DFT results

compound, space group, theory, mean atomic volume [A^3/atom]
NaCaGd2Y3O5Br2Cl4, Cm, r²SCAN, 23.9
Zn2AlP5, I-4, LAK, 19.8
Cu3Ta7O19, P63/m, r²SCAN, 11.7
Cu2Sc3S3, I4/mmm, r²SCAN, 16.9
MnCo3, Fm-3m, r²SCAN, 11.5
Sr3Al8, I4/mmm, r²SCAN, 24.4
Ba4CuInBi4, Pm, r²SCAN, 38.6
NbWCN, Pmm2, r²SCAN, 10.7